r2SCAN+rVV10 run on fluorinated β-Ga2O3(010), θ(F) = 11.6 nm⁻², reaction Ga(acnac)* + 2 F* → Ga vacancy + GaF2(acnac)(g) (acnac = 4-iminopent-2-en-2-olate) at a top Ga atom (originally bonded to 3 F and 2 O), 1.37 nm² surface cell (remark: not checked against measurements; the surface is metastable, as it has a lower form) finished: desorption energy of the etch product = 5.16 eV
r2SCAN meta-GGA run on single O2 molecule in an interstitial position in amorphous 5:1 In-Zn oxide, void-adjacent site average (remark: a learned potential made the glass; not checked against measurements, and a related check on crystals missed) finished: transition level below conduction band (0/-2) = 0.01 eV, transition level below conduction band (0/-1) = 0.19 eV, transition level below conduction band (-1/-2) = -0.15 eV